First-principles data

crystal, symmetry, case, functional, remark, result
CsRbHgSn, Amm2, "neutral Hg interstitial, 32-atom cell, from the pure elements", r²SCAN, -, E_f 0.33 eV
Ga3N2P, P3m1, "(11-20) surface, 6.8 Å film", LDA, -, computed minimum direct energy gap 0.908 eV
FrRuF6, R-3m, -, r²SCAN, doubtful, m_h* (harmonic average over directions) 8.408 m₀
hexagonal V3WB8, "P6/mmm, hexagonal", -, r²SCAN, -, computed bandgap energy 0.00 eV